Simulation summary

With r2SCAN meta-GGA, we obtain for 12R-Ru3ZrBa4O12 an occupation n_2p per O atom of 5.0 and a mean energy of the filled oxygen 2p states measured from the valence band edge of -3.83 eV.
Calculations on tetragonal PtPd2Co (P4mm, tetragonal) with r2SCAN meta-GGA yield an occupation n_3d per Co atom of 7.6, a DOS-weighted average of E − E_F over occupied Co 3d states of -2.85 eV, an occupation n_4d per Pd atom of 9.3, a DOS-weighted average of E − E_F over occupied Pd 4d states of -2.75 eV, an occupation n_5d per Pt atom of 9.0 and a DOS-weighted average of E − E_F over occupied Pt 5d states of -3.48 eV.
Calculations on orthorhombic InCu5Sc6 (Cmmm, orthorhombic) with r2SCAN meta-GGA yield an occupation n_3d per Sc atom of 1.9, a DOS-weighted average of E − E_F over occupied Sc 3d states of -1.87 eV, an occupation n_3d per Cu atom of 9.7, a DOS-weighted average of E − E_F over occupied Cu 3d states of -3.28 eV, an occupation n_5s per In atom of 1.3 and a DOS-weighted average of E − E_F over occupied In 5s states of -6.15 eV.
Calculations on triclinic C2H7N4SBr (P-1, triclinic) with r2SCAN+rVV10 yield an occupation n_2p per C atom of 1.8, a mean energy of the filled carbon 2p states measured from the valence band edge of -6.55 eV, an occupation n_1s per H atom of 0.5, a mean energy of the filled hydrogen 1s states measured from the valence band edge of -8.06 eV, an occupation n_2p per N atom of 3.8 and a mean energy of the filled nitrogen 2p states measured from the valence band edge of -5.92 eV.
With r2SCAN meta-GGA, we obtain for YAg5Se4 (Immm) an occupation n_4d per Ag atom of 9.9, a mean energy of the filled silver 4d states measured from the valence band edge of -4.00 eV, an occupation n_4d per Y atom of 1.8, an occupation n_4p per Se atom of 4.9 and a mean energy of the filled selenium 4p states measured from the valence band edge of -3.27 eV.
With r2SCAN meta-GGA, we obtain for monoclinic GaSbF6 (C2/m, monoclinic) an occupation n_5p per Sb atom of 0.9, a mean energy of the filled antimony 5p states measured from the valence band edge of -5.40 eV, an occupation n_2p per F atom of 5.6 and a mean energy of the filled fluorine 2p states measured from the valence band edge of -3.84 eV.
Calculations on tetragonal Ga2ScSi (P4/mmm, tetragonal) with r2SCAN meta-GGA yield an occupation n_3d per Sc atom of 2.1, a DOS-weighted average of E − E_F over occupied Sc 3d states of -2.73 eV, an occupation n_4s per Ga atom of 1.1, a DOS-weighted average of E − E_F over occupied Ga 4s states of -6.56 eV, an occupation n_4p per Ga atom of 2.1 and a DOS-weighted average of E − E_F over occupied Ga 4p states of -4.34 eV.
With r2SCAN meta-GGA, we obtain for Ni7Rh (Fm-3m) an occupation n_3d per Ni atom of 8.8, a DOS-weighted average of E − E_F over occupied Ni 3d states of -2.36 eV, an occupation n_4d per Rh atom of 8.4 and a DOS-weighted average of E − E_F over occupied Rh 4d states of -3.24 eV.
With r2SCAN+rVV10, we obtain for orthorhombic VNiRb2S4 (Fddd, orthorhombic) an occupation n_4p per Rb atom of 6.0, a mean energy of the filled rubidium 4p states measured from the valence band edge of -11.15 eV, an occupation n_3d per Ni atom of 8.6, a mean energy of the filled nickel 3d states measured from the valence band edge of -2.14 eV, an occupation n_3d per V atom of 3.8 and a mean energy of the filled vanadium 3d states measured from the valence band edge of -3.03 eV.
Calculations on orthorhombic Mo2TlO2Cl7 (Pmmn, orthorhombic) with r2SCAN+U+rVV10 yield an occupation n_6s per Tl atom of 2.0, a mean energy of the filled thallium 6s states measured from the valence band edge of -2.95 eV, an occupation n_6p per Tl atom of 0.5, a mean energy of the filled thallium 6p states measured from the valence band edge of -2.35 eV, an occupation n_4d per Mo atom of 3.8 and a mean energy of the filled molybdenum 4d states measured from the valence band edge of -4.05 eV.
With r2SCAN meta-GGA, we obtain for Ba5CaAg4 (C2/m) an occupation n_5p per Ba atom of 6.0, a DOS-weighted average of E − E_F over occupied Ba 5p states of -14.65 eV, an occupation n_4d per Ag atom of 9.9 and a DOS-weighted average of E − E_F over occupied Ag 4d states of -5.02 eV.
Calculations on triclinic FeKHBP2O9 (P-1, triclinic) with r2SCAN+U yield an occupation n_3p per K atom of 6.0, a mean energy of the filled potassium 3p states measured from the valence band edge of -10.78 eV, an occupation n_3d per Fe atom of 5.6, a mean energy of the filled iron 3d states measured from the valence band edge of -5.59 eV, an occupation n_1s per H atom of 0.3 and a mean energy of the filled hydrogen 1s states measured from the valence band edge of -6.62 eV.
Calculations on trigonal Np2PbRb3O9 (P-3m1, trigonal) with r2SCAN+U yield an occupation n_6d per Np atom of 1.7, a mean energy of the filled neptunium 6d states measured from the valence band edge of -3.75 eV, an occupation n_5f per Np atom of 3.6, a mean energy of the filled neptunium 5f states measured from the valence band edge of -2.23 eV, an occupation n_2p per O atom of 4.7 and a mean energy of the filled oxygen 2p states measured from the valence band edge of -2.69 eV.
Calculations on La4Ag2ZnAl (R-3m) with r2SCAN meta-GGA yield an occupation n_5d per La atom of 2.3, a DOS-weighted average of E − E_F over occupied La 5d states of -1.66 eV, an occupation n_4f per La atom of 0.1, a DOS-weighted average of E − E_F over occupied La 4f states of -1.22 eV, an occupation n_4d per Ag atom of 9.7 and a DOS-weighted average of E − E_F over occupied Ag 4d states of -4.98 eV.
With r2SCAN meta-GGA, we obtain for monoclinic Ag2Ca2F7 (C2/m, monoclinic) an occupation n_4d per Ag atom of 9.6, a mean energy of the filled silver 4d states measured from the valence band edge of -1.73 eV, an occupation n_2p per F atom of 5.8 and a mean energy of the filled fluorine 2p states measured from the valence band edge of -3.33 eV.
With r2SCAN meta-GGA, we obtain for hexagonal In3Au2IrY3 (P-62m, hexagonal) an occupation n_4d per Y atom of 2.1, a DOS-weighted average of E − E_F over occupied Y 4d states of -2.40 eV, an occupation n_5d per Ir atom of 8.1, a DOS-weighted average of E − E_F over occupied Ir 5d states of -2.30 eV, an occupation n_5d per Au atom of 9.5 and a DOS-weighted average of E − E_F over occupied Au 5d states of -5.12 eV.